Calculated properties

## the gas-phase protolysis RuCl2(CO)3 + N2H4 → Ru(NH2NH)Cl(CO)3 + HCl
transition-state theory with Eckart tunneling on r²SCAN-D4//ωB97X-D3(BJ) results
remark: the same calculation in ωB97M-V missed its lab check on rates; overstated, as the saddle lies below the reactants; the pair may be trapped as a complex
decadic logarithm of the reaction rate constant in cm³ per molecule per second at 100 °C in the high-pressure limit: -9.7
decadic logarithm of the reaction rate constant in cm³ per molecule per second at 200 °C in the high-pressure limit: -10.6
decadic logarithm of the reaction rate constant in cm³ per molecule per second at 300 °C in the high-pressure limit: -11.3
decadic logarithm of the reaction rate constant in cm³ per molecule per second at 400 °C in the high-pressure limit: -11.7

## gas-phase dissociation Mo(CO)5(py)⁻ → Mo(CO)5⁻ + pyridine, py: pyridine
ωB97M-V//ωB97X-D3(BJ) results
remark: not checked against measurements
0 K dissociation energy: 0.25 eV

## sapphire (aluminum(III) oxide), vanadium substituting for Al, charge +2
DFT-HSE06 results
on-site force constant of V along the softest direction: 30.4 eV/Å²
V self-force constant in the principal direction of intermediate stiffness: 37.1 eV/Å²
maximum principal value of the onsite force-constant tensor Φii of the vanadium atom: 37.1 eV/Å²

## Rh interstitial in a-MgAl2O4, charge -1, mean over cells' lowest sites
DFT-r2SCAN results
remark: this method missed its lab check; a learned potential made the glass
distance between Rh and the closest atom: 2.10 Å

## baddeleyite-type hafnium(IV) oxide, Sc_Hf-Al_Hf associate, charge -1, spin 1/2, about C1 symmetry, nucleus: O with 3 Hf at 2.10 to 2.14 Å and 1 O at 2.16 Å, 2.16 Å from the atom with the most spin
DFT-HSE06 results
remark: this charge is never the stable one
isotropic ¹⁷O hyperfine constant A_iso: -72.0 MHz
¹⁷O anisotropic HFCC A_aniso (A∥ = A_iso + 2A_aniso): -59.2 MHz
¹⁷O nuclear quadrupole coupling e²Qq/h: -4.59 MHz
electric field gradient asymmetry parameter: 0.33
spin density integrated over the atom's Voronoi cell: 0.353 electrons
local s-channel spin population (PAW-sphere projection): 0.011 electrons

## Mo (Im-3m), Ta-C pair (Ta on Mo's site and interstitial C), 108-site supercell, 3.53 Å apart, sharing 2 host neighbours, C beside 6 Mo
RPBE on rescaled r²SCAN geometries results
remark: not checked against measurements
E_bind (> 0 attractive, < 0 repulsive): 0.045 eV

## indium monophosphide (F-43m, #216), P-site Sb at the 30° In-core Shockley partial, Burgers vector 1/6⟨112⟩, line along ⟨110⟩, glide plane (111), core structure: glide set, with its core atoms paired along the line, one defect per 16.7 Å of line
HSE06 on r²SCAN geometries results
remark: not checked against measurements
ground-state charge of the core-segregated defect, Fermi level 65% of the gap above the valence band edge: 0.00 e
stable q (bulk site, EF 65% of the way from VBM to CBM): 0.00 e

## reaction AlH3(N(CH3)3)* → AlH3* + N(CH3)3* on Al-terminated θ-CuAl2(001) precovered with 1.1 hfac per nm², 1.83 nm² cell, hfac: hexafluoroacetylacetonate
rev-vdW-DF2 results
remark: the saddle has no imaginary mode on a rigid slab
d(Al–N) at the transition state for the bond being cleaved: 3.44 Å
net charge on the adsorbate at the saddle point (Bader partitioning): -0.73 e
zero-point energy correction to the forward activation energy: -0.11 eV

## the reaction Al(CH3)2(Cp)* → Al(CH3)2* + (Cp)* on Al-terminated RuAl(100)
optB88-vdW//rev-vdW-DF2 results
remark: the same calculation in rev-vdW-DF2 missed its lab check; an adsorbate's ring lies on the surface, and has nearly left its metal
Ea from the adsorbed reactant: 0.21 eV

## bilayer of ZrSSe (Se-Zr-S from the bottom) on GaSe sliding from AbbA BcA to AbbA CaB stacking, sites lettered from the bottom, anions in capitals, strained to a common lattice
DFT (LDA) results
remark: not checked against measurements; the LDA lacks long-range dispersion
interlayer binding energy (in AbbA BcA stacking): 11.78 meV/Å²

## c-elemental silicon, v_Si-Bi_Si associate, charge -1, spin 1, about C3v symmetry
DD-PBE0 on HSE06 geometries results
total spin-up minus spin-down population of the Bi atoms: 0.02 electrons
total spin-up minus spin-down population of the Si atoms: 1.98 electrons

## SiH2OCH(CH3)2(a) → CH3CH(CH3)O(a) + SiH2(a), Ti5Si3(0001), Si/Ti termination
optB88-vdW//rev-vdW-DF2 results
remark: not checked against measurements; the program warned about an electronic state
reaction energy with each species adsorbed separately: -0.85 eV